Calculated properties

Compound  System  Method  Remark  C_Q (e²qQ/h) of ⁶⁷Zn [MHz]
amorphous In-Ga-Zn oxide (In:Ga:Zn = 2:1:3)  Zn atom (bonded to 4 O at 1.91 to 2.03 Å), defect-free, quenched sample 1  LAK on r²SCAN geometries  such values missed their lab check; a learned potential made the glass  24.2